Calculated properties

An N atom (bonded to 3 H, and to Si of the surface) of intact adsorbed NH3 on clean Si₀.₅Ge₀.₅(100)-p(2×2) with buckled dimers (coverage 0.82 per nm²) was studied in HSE06 ΔSCF on r2SCAN+rVV10 geometries (remark: not checked against measurements; one random arrangement of the alloy), where its N 1s binding energy shift relative to N bonded to 3 H in gas-phase NH₃ equals 1.20 eV.
A surface Hf atom (bonded to 6 O, and to O of the adsorbate; 1.8 Å below the adsorbate-free surface's top heavy atom) beside the adsorbed product of the step O-SiH2(NHtBu)* + H2O → O-SiH2(OH)* + tBuNH2 (earlier: SiH2(NHtBu)2 binds at O-H and loses NHtBu as tBuNH2) on hydroxylated (1̄11) surface of monoclinic HfO₂ with 2.3 terminal and 2.3 bridging OH groups per nm² (coverage 0.76 per nm²) was studied in r2SCAN ΔSCF on r2SCAN+rVV10 geometries (remark: its lab check passed, but had no case like this; its calibration, in a metal, may not carry over; the product may have lower forms; less sure for a transition metal in a compound), where its Hf 4f7/2 BE (vs. E_vac of the adsorbate-free surface, one-point calibration to experiment) equals 21.49 eV.
Within r2SCAN meta-GGA, Ti replacing Si at a full screw dislocation in Si (Fd3̄m) (Burgers vector 1/2⟨110⟩, line along ⟨110⟩, core structure: glide set, reconstructed with a double period, one defect per 15.4 Å of line) is found to have a shortest interatomic distance to Ti at the core in charge state 0 of 2.44 Å, a q_Löwdin(Ti) at the dislocation core, defect charge q = 0 of 0.78 e, a distance r from the core center, most stable site, charge state 0 of 0.9 Å and a Voronoi excess volume, before segregation, of its most favourable core site at charge 0 of 4.5 %.
Within r2SCAN meta-GGA, an In atom (bonded to 6 O; 3.94 Å from the defect) at interstitial H (charge -1; as H on metal; nearest metals Zn at 1.6 Å, In at 2.3 Å, In at 2.6 Å, Zn at 3.7 Å and Ga at 3.7 Å) in amorphous In-Ga-Zn-O (In:Ga:Zn = 3:1:1) (remark: such values missed their lab check, which had only other elements; a learned potential made the glass; usually not the lowest form at this charge; includes a lasting rearrangement of the glass) is found to have a ¹¹⁵In NQCC (C_Q) of -112 MHz and an asymmetry parameter η of the electric field gradient tensor of 0.61.
aqueous Si–N hydrolysis of the Si(OH)₃-NHSi(NH₂)₃ cluster model of SiN_x with water as the attacking species (3 further explicit waters, in pure water, associative path) was studied in PBE0-D3(BJ)/SMD//B3LYP-D4 (remark: this method missed its lab check), where its ΔG of the reactant complex vs. separated reactants (25 °C) equals -4.0 kJ/mol, its relative Gibbs energy of TS1 (Si-O bond forming and H transfer, 25 °C, separated reactants taken as zero) equals 61.9 kJ/mol, its ΔG of the first intermediate (adduct) vs. separated reactants at 25 °C equals 41.4 kJ/mol, its G(TS2) − G(separated reactants) for H transfer at 25 °C equals 70.8 kJ/mol, its Gibbs free energy change from the separated reactants to the second intermediate, an adduct, at 25 °C equals 21.4 kJ/mol and its G_rel of the 3rd TS (Si-N bond-breaking step, T = 25 °C, zero at isolated reactants) equals 23.8 kJ/mol.
an α-In₂Se₃-type monolayer of Al₂Se₂Te (Se-Al-Se-Al-Te from the bottom) (relaxed from a polar start, fourfold metal below and sixfold above) was studied in DFT (PBEsol) (remark: not checked against measurements), where its vacuum-aligned VBM (upper-side vacuum) equals -5.106 eV and its E_CBM − E_vac (top side) equals -4.880 eV.
Within optB88-vdW//rev-vdW-DF2, CH3CHI adsorbed on Mo(110) precovered with 10.7 CO per nm² (1.12 nm² cell) (remark: the same calculation in rev-vdW-DF2 missed its lab check on clean surfaces; the layer rearranges into a higher form than its reference, and a lower one may exist; an adsorbed state may be short-lived) is found to have an energy of formation from CH₄(g), HI(g) and H₂(g) of 2.26 eV.
Within PBEsol on HSE06 geometries, iron incorporated on the aluminum sublattice in AlN (charge +1, spin 2, about C3v symmetry, nucleus: Al with 4 N at 1.88 to 1.94 Å, 3.06 Å from the atom with the most spin, mean of 3 alike) is found to have a ²⁷Al C_Q of 6.13 MHz and a net spin within the atom's Voronoi cell of 0.008 electrons.
Within r2SCAN meta-GGA, an O atom (bonded to 1 In and 3 Zn; 2.92 Å from the defect) at interstitial H (charge +1; as a hydroxyl; nearest metals Zn at 2.3 Å, Zn at 2.4 Å, Zn at 2.5 Å, In at 2.6 Å and Zn at 2.7 Å) in amorphous In-Zn oxide (In:Zn = 1:2) (remark: such values missed their lab check; a learned potential made the glass; includes a lasting rearrangement of the glass) is found to have a nuclear quadrupole coupling constant C_Q of ¹⁷O of 2.85 MHz and an asymmetry parameter η of the electric field gradient tensor of 0.51.
Within DD-PBE0 on HSE06 geometries, the nitrogen–lithium complex (N_O–Liᵢ) in α-quartz SiO₂ (P3₂21) (charge -1, spin 1/2, about C1 symmetry, nucleus: N with 2 Si at 1.62 to 1.63 Å and 1 Li at 1.89 Å, part of the defect, 4.43 Å from the atom with the most spin) (remark: this charge is never the stable one) is found to have a ¹⁴N Fermi contact hyperfine constant of 0.70 MHz, a ¹⁴N dipolar HFCC A_dip (A∥ = A_iso + 2A_dip) of 0.09 MHz, a ¹⁴N quadrupole coupling constant e²qQ/h of 1.31 MHz and a net spin within the atom's Voronoi cell of 0.001 electrons.
Within DD-r2SCAN, nickel incorporated on the titanium sublattice in rutile (TiO₂) (net spin 2 μB at charge +2 and 1 μB at charge +1) (remark: the same atoms are lower as another defect; the spin is unsure; one charge is never the lowest (negative U); depends on the cell's size; such values missed their lab check) is found to have a vertical optical emission energy, conduction band to defect, charge +2 before capture of 1.95 eV.
interstitial oxygen in amorphous indium gallium zinc oxide (In:Ga:Zn = 1:1:2) (at a site where it rests at charge 0 as a peroxide ion, with O bonded to Ga at 1.89 Å, Ga at 1.97 Å, and O bonded to Zn at 2.10 Å, In at 2.14 Å) was studied in DD-PBE0 (remark: a learned potential made the glass; not checked against measurements, and a related check on crystals missed; a single hole may be bound too weakly; one site in one model; includes a lasting rearrangement of the glass; a lower form of another sort isn't counted), where its E_CBM - E(2−/−) equals 2.16 eV and its E(2−/−) - E_VBM equals 1.41 eV.
The band of the bend of CH bonded to two C and Ru (mixed with the bend of OH bonded to two Ir; the 7th highest in wavenumber of 7 such; one mode per cell) at the reacting site after the step RuCp2 → C10H9Ru* + H* (RuCp2 dissociates at a C-H bond of a ring) on Ir(111), with a quarter layer of O in fcc hollows (2×2) (1.0 nm² cell) was studied in rev-vdW-DF2 (remark: not checked against measurements; the product may have lower forms), where its absolute IR intensity A per cell (E-field perpendicular to the surface) equals 3.3 km/mol.
gaseous TiCp(OMe) (name: (cyclopentadienyl)(methoxo)titanium) was studied in binary-encounter-Bethe (BEB) theory on G0W0 levels//ωB97X-D3(BJ) (remark: not checked against measurements), where its 50 eV total electron ionisation (EI) cross-section equals 20.5 Å², its 70 eV total electron ionisation (EI) cross-section equals 21.6 Å², its 100 eV total electron ionisation (EI) cross-section equals 21.1 Å², its 200 eV total electron ionisation (EI) cross-section equals 16.9 Å², its 500 eV total electron ionisation (EI) cross-section equals 9.99 Å² and its 1000 eV total electron ionisation (EI) cross-section equals 6.08 Å².
Within r2SCAN+rVV10, a 2-atom Nb cluster on monolayer MoTe2 (lowest flat-lying form) (remark: the flat form isn't level) is found to have a minimum intra-cluster Nb-Nb bond length of 2.19 Å, a shortest bond length to surface Te of 2.70 Å, a Q_Bader of the cluster of 0.66 e, a net Hirshfeld spin moment of the cluster of 0.6 μ_B and an E_adh (vs. isolated cluster at its as-adsorbed geometry, positive if bound) of 2.35 eV.
Within r2SCAN meta-GGA, the (111) surface of SrTiO3 (Pm-3m) (cubic perovskite structure, 15.8 Å slab, relaxed in the 1×1 cell, a cut that shares one atomic plane's atoms between the two sides, with O outermost on one side and Sr and O on the other, on the side cut with Sr and O outermost, for the Sr atom 0.24 Å below the outermost atom) (remark: in r2SCAN the structure is unstable, or nearly so, even before it's strained; may depend on the slab's thickness) is found to have a vertical shift from the bulk lattice site (positive towards the vacuum) of -0.01 Å, a lateral displacement relative to the bulk-terminated position of 0.39 Å, a q_Bader of 1.63 e and a closest Sr-O contact of 2.302 Å.
Within r2SCAN meta-GGA, tin incorporated on the phosphorus sublattice in ordered In₀.₂₅Al₀.₇₅P (P4̄3m) (an ordered alloy) (remark: the spin is unsure) is found to have a number of unpaired spins in charge state 0 of 1, a number of unpaired spins in charge state -1 of 0.0 and an on-site magnetic moment of Sn in the 0 charge state, integrated over the PAW sphere of 0.22 μ_B.
Within LAK with a full core hole on r2SCAN geometries, an O atom (of a hydroxyl; neighbours Ga at 1.89 Å (which has 4 O), Ga at 1.92 Å (4 O); H at 0.972 Å; 0.97 Å from the defect) at interstitial H (charge +1; as a hydroxyl; nearest metals Ga at 2.4 Å, Ga at 2.5 Å, Ga at 2.9 Å, Ga at 3.1 Å and Zn at 3.3 Å) in amorphous ternary oxide containing gallium and zinc in a mole ratio of 5 to 1 (remark: such values missed their lab check; a learned potential made the glass) is found to have a defect-induced shift of the same atom's O K-edge onset of 2.05 eV and a change in oxygen K-edge X-ray absorption centroid energy from that of the same atom without the defect of 0.95 eV.
The O atom (of those within 4 Å) whose 1s level changes most at an O vacancy (charge 0) in amorphous Ga-Zn oxide (Ga:Zn = 1:5) was studied in r2SCAN with half a core hole (remark: such values missed their lab check; a learned potential made the glass; some sites include a lasting rearrangement of the glass), where its E_centroid (O K-edge XAS, 528–548 eV, 1 eV broadening, calibrated to expt. ZnO peak, avg. of the 8 sites bonded to 1 Ga + 2 Zn) equals 538.96 eV, its E_centroid (O K-edge XAS, 528–548 eV, 1 eV broadening, calibrated to expt. ZnO peak, avg. of the 6 sites bonded to 1 Ga + 3 Zn) equals 538.96 eV, its O K-edge XAS centroid (528–548 eV, 1 eV broadening, calibrated to the measured ZnO peak, averaged over the 3 O sites bonded to 3 Zn) equals 538.87 eV, its O K-edge XAS centroid (528–548 eV, 1 eV broadening, calibrated to the measured ZnO peak, averaged over the 9 O sites bonded to 4 Zn) equals 538.91 eV, its average defect-induced shift in the oxygen K-edge absorption onset over 28 sites, each referenced to the same atom without the defect equals -0.38 eV and its edge-onset shift ΔE in the O K-edge absorption spectrum versus the same atom in the defect-free host, lowest of 28 sites equals -0.92 eV.
the reaction Al(CH3)3F* → Al(CH3)2F* + CH3* on Al/Ru-terminated RuAl(110) was studied in harmonic transition-state theory on rev-vdW-DF2 (remark: this method missed its lab check on barriers; a bond is so stretched that an adsorbate may be little more than its pieces), where its 200 °C forward rate constant, log10(k/s⁻¹) equals 12.3, its 300 °C forward rate constant, log10(k/s⁻¹) equals 12.4 and its 400 °C forward rate constant, log10(k/s⁻¹) equals 12.6.
Within optB88-vdW//rev-vdW-DF2, ring-opening reaction of cyclo[CCCCHCHCH]* to adsorbed CCHCHCHCC over Rh(100) (remark: the same calculation in rev-vdW-DF2 missed its lab check) is found to have an activation energy from the adsorbed reactant of 0.81 eV.
the gas-phase ligand exchange Ni(tmeda)Cl2 + Al(CH3)3 → Ni(tmeda)(CH3)Cl + Al(CH3)2Cl (tmeda: tetramethylethylenediamine) was studied in r2SCAN-D4//ωB97X-D3(BJ) (remark: not checked against measurements; a ground state's spin is unsure), where its enthalpy of reaction at 298 K equals 23.4 kJ/mol.
Indium incorporated on the molybdenum sublattice in MoN (Pnma) (rich limits set by the pure elements or spontaneous vacancies, ignoring other compounds) was studied in r2SCAN meta-GGA (remark: not checked against measurements; the perfect host can distort, which makes this less sure), where its In impurity formation energy in the Mo-rich limit, referenced to bulk In equals 3.21 eV and its In impurity formation energy in the N-rich limit, referenced to bulk In equals 2.18 eV.
Sb substituting for Ti in amorphous TiB₂ (mean over sites) was studied in RPBE on r2SCAN geometries (remark: not checked against measurements; a learned potential made the glass; other atoms move most in some hops; some hops end in hardly any well; sites were chosen for an easy hop of the host's atom), where its E_m into a neighbouring V_Ti equals 0.89 eV.